Calculated properties

Q: What does PBEsol give for Ti6AgIn in Pm-3?
A: The density of electronic states g(E) within roughly 0.4 eV on either side of the Fermi level is 1.186 states/eV per atom, the modulus of rigidity (Hill average) is 63.48 GPa, the E_Hill is 162.6 GPa, the stiffness matrix element C11 is 231.3 GPa, the stiffness matrix element C12 is 69.87 GPa and the stiffness matrix element C44 is 54.04 GPa.

Q: What does r2SCAN give for InB6P7 in Imm2?
A: The density of electronic states g(E) within roughly 0.4 eV on either side of the Fermi level is 0.086 states/eV per atom.